Simulation summary

At the r²SCAN+D3(BJ) level, orthorhombic AlB3N4 (Imm2) (pressure: 1 GPa) (remark: doubtful) shows an orientationally averaged effective hole mass (harmonic average) of 1.135 m_0.
According to DFT (PBEsol), orthorhombic TiSiO4 (titanium orthosilicate) (Ima2) (remark: doubtful) has an orientationally averaged effective hole mass (harmonic average) of 2.056 m_0.